With DFT-r2SCAN, we obtain for an H-decorated V_Si near the Si₄O₅N₂/Si(001) interface (3.4 Å into the Si from interface 1) (remark: one site in one model; one charge is only metastable; the same calculation in HSE06 missed its lab check) a transition level above valence band of Si (+1/0) of -0.08 eV and a transition level above valence band of Si (-1/-2) of 1.01 eV. With HSE06 on r²SCAN geometries, we obtain for an O atom (bonded to 3 In; to 3 In and 1 Zn without the defect; 1.53 Å from the defect) at interstitial H (charge +1; as a hydroxyl; nearest metals Zn at 2.5 Å, Zn at 2.5 Å, In at 2.7 Å, In at 2.7 Å and In at 2.8 Å) in amorphous In-Zn mixed oxide with a molar In-to-Zn ratio of 5:1 (remark: such values missed their lab check; a learned potential made the glass) a quadrupole coupling C_Q of ¹⁷O of 2.82 MHz. With r²SCAN+rVV10, we obtain for initially bare GaN(10-10), after adsorbing 12.2 H per nm² (0.99 nm² cell) a mean Bader charge before the modification (surface Ga bonded to 1 H of the added atoms) of 1.55 e, a mean Bader charge after the modification (surface Ga bonded to 1 H of the added atoms) of 1.51 e, a mean length of the intact back bonds to N before the modification (surface Ga bonded to 1 H of the added atoms) of 1.867 Å and a mean length of the intact back bonds to N after the modification (surface Ga bonded to 1 H of the added atoms) of 1.964 Å. With ωB97M-V//ωB97X-D3(BJ), we obtain for the gas-phase dissociation CoCp(NMe3)⁻ (in loosely held pieces) → CoCp⁻ + NMe3 (remark: not checked against measurements; a structure keeps a stray imaginary mode; the ion is at best metastable; a dipole-bound anion wouldn't show in this basis) a dissociation energy at 0 K of 0.12 eV. Calculations on a Mn-on-Nb substitution in ferroelectric LiNbO₃ (R3c) with DD-RSH-CAM (remark: a further charge may be stable; this method missed its lab check) yield a highest stable charge of 2 e and a lowest stable charge of -3 e. Calculations on an extra Br atom in amorphous Ti42Si8N50 (in one cell, at the highest saddle of the easiest endless path, with nearby atoms Ti 2.33, Si 2.39, Ti 2.49, Ti 2.55, N 2.60, N 2.65, N 2.66 Å away) with DFT-r2SCAN (remark: a learned potential made the glass) yield a Bader charge of Br of -0.64 e, a rough partial volume of Br of 17.9 Å³ and a largest displacement of a host atom (one of N) of 1.33 Å. With ωB97M-V//ωB97X-D3(BJ), we obtain for the reactant complex of the gas-phase abstraction Co(Me-amd)2 + H → Co(CH3NC(CH3)NCH2)(Me-amd) + H2 (triplet; Me-amd: N,N'-dimethylacetamidinate) (remark: not checked against measurements) an enthalpy at 298 K relative to the separated reactants of -93.4 kJ/mol. Calculations on the reaction IrO(Cp)* → Ir(Cp)* + O* on Ir(100) with harmonic transition-state theory on rev-vdW-DF2 (remark: this method missed its lab check on barriers; an adsorbate's ring lies on the surface, and has nearly left its metal) yield a log10 of the forward rate constant in s⁻¹ (200 °C) of 6.5, a log10 of the forward rate constant in s⁻¹ (300 °C) of 7.6 and a log10 of the forward rate constant in s⁻¹ (400 °C) of 8.3. With PBEsol ΔSCF on r²SCAN+rVV10 geometries, we obtain for a surface Ti atom (bonded to 5 O, and to N of the adsorbate; 0.7 Å below the adsorbate-free surface's top heavy atom) beside the adsorbed product of the step Hf(NMe2)3* → Hf(NMe2)2* + NMe2* (earlier: Hf(NMe2)4 dissociates at its bond to NMe2) on pristine (101) facet of anatase TiO₂ (coverage 0.86 per nm²) (remark: its lab check passed, but had no case like this; its calibration, in a metal, may not carry over; the product may have lower forms; less sure, as electrons probably drifted into a level that the hole pulls down; less sure for a transition metal in a compound) a core-level Ti 2p3/2 binding energy (from the vacuum level of the adsorbate-free surface, calibrated to one measured line) of 462.52 eV. With r²SCAN+rVV10, we obtain for the ligand transfer F* + Zn(C2H5)2 → C2H5* + ZnF(C2H5), which hands C2H5 to a top Al atom (originally bonded to 5 F) on (01-12) surface of α-AlF₃ at its pentacoordinate site (1.92 nm² cell) (remark: not checked against measurements; the product has a lower form) a reaction energy (from the separated reactants to the separated products) of 1.75 eV and a desorption energy of the gaseous product of 2.55 eV. With DD-r²SCAN, we obtain for Lu on Hf's site next to a vacancy of O in monoclinic HfO2 (P21/c) (in its lowest form at each charge) (remark: not checked against measurements) a relaxation volume (charge -1, Fermi level at the valence band top) of 4.2 Å³, a relaxation volume (charge -1, Fermi level at the conduction band bottom) of 3.0 Å³, a slope of the formation energy with tensile biaxial strain in the (001) plane (charge -1, Fermi level at the valence band top) of -111 meV/% and a slope of the formation energy with tensile strain under uniaxial stress along [100] (charge -1, Fermi level at the valence band top) of -68 meV/%. Calculations on the reaction OH* + H2O2 → OOH* + H2O (surface group's replacement) on hydroxylated (0001) slab of hexagonal La₂O₃ bearing 10.0 OH per square nanometer of surface (1.20 nm² cell) with transition-state theory on rev-vdW-DF2//r²SCAN+rVV10 (remark: not checked against measurements; a higher saddle may lie on the way; the barrier may be largely the molecule's release from another site; the product isn't quite the equation's; the products lie above the transition state) yield a log10 of the rate constant of crossing the barrier in s⁻¹ (from the adsorbed state, 100 °C) of 7.9, a log10 of the rate constant of crossing the barrier in s⁻¹ (from the adsorbed state, 200 °C) of 9.0, a log10 of the rate constant of crossing the barrier in s⁻¹ (from the adsorbed state, 300 °C) of 9.7 and a log10 of the rate constant of crossing the barrier in s⁻¹ (from the adsorbed state, 400 °C) of 10.2. With ωB97M-V/SMD//B3LYP-D4, we obtain for the aqueous cleavage of the Si-H bond of SiH(NH2)2-H (a cluster model of hydrogen-rich nitride or polysilazane) by HF (3 further explicit waters, etchant at 1 mol/L, associative path) (remark: this method missed its lab check; the change with temperature is unreliable; probably overstates the barrier, as another protonated group would leave first) a Gibbs energy barrier at 80 °C (largest rise from the reactants or any minimum reached first) of 83.5 kJ/mol and a log10 of the Eyring rate per bond in s⁻¹ (80 °C, 1 mol/L of etchant) of 0.5. Calculations on a Ga-on-Hf substitution complexed with a missing O atom in HfZrO₄ (Pc) (polar orthorhombic phase, Hf and Zr in alternate (001) planes, charge 0, spin 1/2, on the O site with 2 Hf and 1 Zr at a mean 2.11 Å, about C1 symmetry, nucleus: O with 1 Ga at 1.99 Å and 2 Zr at 2.01 to 2.13 Å, 1.99 Å from the atom with the most spin) with DFT-HSE06 (remark: this charge is never the stable one) yield an isotropic ¹⁷O hyperfine coupling a of -29.3 MHz, an axial ¹⁷O hyperfine coupling b (A∥ = a + 2b) of -6.15 MHz, a quadrupole coupling eQVzz/h of ¹⁷O of -2.46 MHz, a field-gradient asymmetry η of 0.81, a net spin on the atom (in its Voronoi cell) of 0.043 electrons and a net s spin on the atom (in its PAW sphere) of 0.003 electrons. With HSE06 on r²SCAN geometries, we obtain for an O atom (bonded to 4 Zn; 3.21 Å from the defect) at interstitial H (charge +1; as a hydroxyl; nearest metals Zn at 2.3 Å, Zn at 2.5 Å, Zn at 2.5 Å, In at 2.6 Å and Zn at 2.7 Å) in amorphous In-Zn mixed oxide with a molar In-to-Zn ratio of 1:2 (remark: such values missed their lab check; a learned potential made the glass) a quadrupole coupling C_Q of ¹⁷O of 2.25 MHz. Calculations on 4H-SiC(0001) with each top Si singly capped by H, 6.1 H per nm² of which are replaced by Cl (0.98 nm² cell) with r²SCAN+rVV10 (remark: on the hexagonally stacked one of this polytype's two terraces) yield a mean Bader charge (added Cl bonded to 1 Si) of -0.77 e and a mean Cl-Si bond length (added Cl bonded to 1 Si) of 2.056 Å. Calculations on an O atom (of a hydroxyl; neighbours Ga at 1.94 Å (which has 5 O), Ga at 2.01 Å (5 O); H at 0.983 Å; 0.98 Å from the defect) at interstitial H (charge +1; as a hydroxyl; nearest metals Ga at 2.4 Å, Ga at 2.5 Å, Zn at 2.8 Å, Zn at 2.9 Å and Zn at 3.3 Å) in amorphous Ga-Zn mixed oxide with a molar Ga-to-Zn ratio of 2:1 (1 eV broadening, energy scale calibrated to ZnO's measured peak) with LAK with a full core hole on r²SCAN geometries (remark: such values missed their lab check; a learned potential made the glass; includes a lasting rearrangement of the glass) yield an onset of the O K-edge absorption (where the cross-section reaches 0.25 Mb) of 533.92 eV, a centroid of the O K-edge absorption (over 528 to 548 eV) of 539.43 eV, a peak energy of the O K-edge absorption (1st of 2 peaks) of 537.1 eV and a peak energy of the O K-edge absorption (2nd of 2 peaks) of 544.9 eV. With DFT-r2SCAN, we obtain for Br at an interstitial site in Mo₃Si (Pm-3n) (under 1 bar of Br2, if no compound forms) (remark: not checked against measurements; the small cell strains the interstitial, raising its energy) a log10 of the solubility in Br atoms per host atom (100 °C) of -141.5, a log10 of the solubility in Br atoms per host atom (400 °C) of -80.6 and a log10 of the solubility in Br atoms per host atom (800 °C) of -52.4. With DFT-r2SCAN, we obtain for interstitial Co in RuSi (Pm-3m) (remark: a structure wasn't relaxed in its final electronic state) a Bader charge of Co of -0.95 e, a magnetic moment of Co of 0 μB, a relaxation volume of 20.0 Å³, a shortest Co-Si distance of 2.03 Å and a shortest Co-Ru distance of 2.08 Å. With ωB97M-V/SMD//B3LYP-D4, we obtain for the second reaction intermediate of aqueous-phase cleavage of Sn(OH)₃-OSn(OH)₃, a SnO₂ cluster model, at the Sn-O bond by H₂O₂ with its O-O bond preserved (3 further explicit waters, etchant at 1 mol/L, a path on which the metal first binds the new group; at this point: with the bond whole and a new group other than water on the metal) a Sn-O Wiberg bond order (bond to the leaving group) of 0.39. With ωB97X-D3(BJ), we obtain for the reactant complex of the gas-phase protolysis Sc(N(CH3)2)3 + HI → Sc(N(CH3)2)2I + HN(CH3)2 (singlet) a Sc-N distance (bond that the reaction breaks) of 2.03 Å, a Sc-N Mayer bond order (bond that the reaction breaks) of 0.80, a H-I distance (bond that the reaction breaks) of 1.62 Å, a H-I Mayer bond order (bond that the reaction breaks) of 0.95, a Sc-I distance (bond that the reaction forms) of 2.91 Å and a Sc-I Mayer bond order (bond that the reaction forms) of 0.38. Calculations on a Ge-on-Si substitution complexed with a Hf-on-Si substitution in beta-Si₃N₄ (in its lowest form at each charge) with DFT-HSE06 (remark: the pair may not be bound; not checked against measurements) yield a lowest principal value of the elastic dipole (positive if it expands the crystal) (charge 0) of 19.5 eV, a middle principal value of the elastic dipole (positive if it expands the crystal) (charge 0) of 27.1 eV and a highest principal value of the elastic dipole (positive if it expands the crystal) (charge 0) of 31.6 eV. With PBEsol ΔSCF on r²SCAN+rVV10 geometries, we obtain for a C atom (in C6H18N3Ti; bonded to 3 H and N; one of 6 alike) of the adsorbed product of the step Ti(NMe2)4 → Ti(NMe2)3* + NMe2* on pristine palladium (111) substrate (coverage 0.95 per nm²) (remark: its lab check passed, but had no case like this; the product may have lower forms) a core-level C 1s binding energy (from the Fermi level, calibrated to one measured line) of 285.18 eV. With DFT-r2SCAN, we obtain for Cl on Al's site near Al on Ru's site in Ru₂Al₃ (I4/mmm) (remark: not checked against measurements) a formation energy relative to that of off-center Cl on Ru's site of -0.20 eV. Calculations on C on B's site next to C on N's site in BN (F-43m) (charge 0, atom: B with 3 N at 1.57 to 1.58 Å and 1 C at 1.58 Å, 1.6 Å from the defect) with r²SCAN ΔSCF (remark: such values missed their lab check, which had only other elements) yield a core-level B 1s binding-energy shift (relative to the perfect crystal) of -1.16 eV, an initial-state part of the B 1s shift (relative to the perfect crystal) of -1.03 eV and a final-state (screening) part of the B 1s shift (relative to the perfect crystal) of -0.13 eV. Calculations on SiHCl2 adsorbed on Si-terminated CoSi2(111) precovered with 9.0 Cl per nm² (1.12 nm² cell) with r²SCAN+rVV10//rev-vdW-DF2 (remark: the same calculation in rev-vdW-DF2 missed its lab check on clean surfaces; may include a further rebuilding of the surface) yield a formation energy (against HCl(g), SiH4(g) and H2(g)) of -1.30 eV and a change in adsorption energy from the clean surface (positive if weaker) of 1.51 eV. With rev-vdW-DF2, we obtain for a single Sn_Si defect in the first atomic layer of Ti₅Si₃(0001) (Si/Ti termination) a height of Sn above the clean surface's top atoms of 0.60 Å, a displacement of Sn from the lattice site of 0.60 Å, a distance from Sn to the nearest Ti of 2.75 Å, a Bader charge of Sn of -1.02 e and a largest displacement of a host atom of 0.25 Å. Calculations on the gas-phase ion-pair formation e⁻ + Ti(NHMe)(NMe2)3 → Ti(NMe2)3⁺ + NHMe⁻ + e⁻ with B2GP-PLYP-D3(BJ)//ωB97X-D3(BJ) (remark: not checked against measurements) yield a thermochemical threshold energy at 0 K of 8.73 eV. With PBEsol on rescaled r²SCAN geometries, we obtain for O at a vacancy trap on the Mo sublattice of Mo₂C (Pbcn) (O next to 5 Mo and 2 C) (remark: not checked against measurements; the lowest interstitial has a host atom off its site, which may take a high barrier to reach; in the undisturbed crystal it would dissolve less, bind to vacancies more strongly and perhaps move faster; a lower form may have been missed) a binding energy of interstitial O to the vacancy (positive if they attract, without zero-point energy) of 1.24 eV and a binding energy of interstitial O to the vacancy (positive if they attract, with zero-point energy from r2SCAN) of 1.27 eV. With r²SCAN+rVV10, we obtain for a surface Ta atom (bonded to 5 N, and to C of the adsorbate; 0.5 Å below the adsorbate-free surface's top heavy atom; one of 4 alike) beside intact adsorbed MgCp2 on clean cubic TaN(100) in a distorted geometry (coverage 0.65 per nm²) (remark: the thin slab distorts; the surface is metastable, as it has a lower form; partly dissociated, with a bond stretched by over 18%) a shortest bond length Ta-N of 2.19 Å, a longest bond length Ta-N of 2.32 Å and a bond length Ta-C (to the adsorbate) of 2.28 Å. Calculations on an O atom (bonded to 3 Ga; 3.19 Å from the defect) at an O vacancy (charge +2; the missing O was bonded to 1 In and 2 Ga; nearest metals Ga at 2.5 Å, In at 2.7 Å, In at 3.4 Å, Ga at 3.6 Å and Ga at 3.7 Å) in amorphous In-Ga mixed oxide with a molar In-to-Ga ratio of 1:5 with HSE06 on r²SCAN geometries (remark: such values missed their lab check; a learned potential made the glass; includes a lasting rearrangement of the glass) yield a quadrupole coupling C_Q of ¹⁷O of 5.53 MHz. Calculations on a near-interface Si dangling-bond defect backed by one Si and two O in SiO₂ on Si(111) (1.4 Å into the amorphous SiO2 from interface 1, total charge +1, reaction: Si-H → bare Si + H in a nearby bond) with r²SCAN + harmonic transition-state theory (remark: one path at one site in one model; only H's modes are counted; no tunnelling; the same calculation in HSE06 missed its lab check) yield a kinetic isotope effect on the reverse rate, hydrogen over deuterium (at 125 °C) of 2.5 and a kinetic isotope effect on the reverse rate, hydrogen over deuterium (at 400 °C) of 1.8.